wurtzite Zn₀.₆₇Mg₀.₃₃O:Na (8.33% of cation sites) with compensating O vacancies (4.17% of O sites), cell and ions relaxed to zero stress, single Zn₂₈Mg₁₆Na₄O₄₆ SQS cell by r2SCAN meta-GGA (remark: not checked against measurements) → a lattice parameter 3.280 Å, unit-cell dimension along the c axis 5.195 Å
rock salt-type AlN:Mg,V (25% Mg, 12.5% V, relative to all cations), cell and ions relaxed to zero stress, single Al₃₀Mg₁₂V₆N₄₈ SQS cell by DFT-LDA (remark: not checked against measurements) → a lattice parameter 4.089 Å
Zn/Sn co-substituted AlN in the layered hexagonal phase, kept flat, with cation-site fractions of 25% and 25%, respectively, cell and ions relaxed to zero stress, single Al₂₄Zn₁₂Sn₁₂N₄₈ SQS cell by DFT-LDA (remark: not checked against measurements) → a lattice parameter 3.389 Å, unit-cell dimension along the c axis 4.487 Å
SrO:Be (rock salt, 2 Be_Sr in 16 f.u.), single quasirandom supercell, fully relaxed at zero pressure, P1̄ phase, pseudocubic lattice parameters a ≤ b ≤ c by r2SCAN+rVV10 (remark: not checked against measurements) → unit cell parameter a 5.086 Å, b-axis length 5.092 Å, length of lattice vector c 5.107 Å, volume per f.u. 32.99 Å3, maximum angular distortion of the unit cell from 90° 2.9 °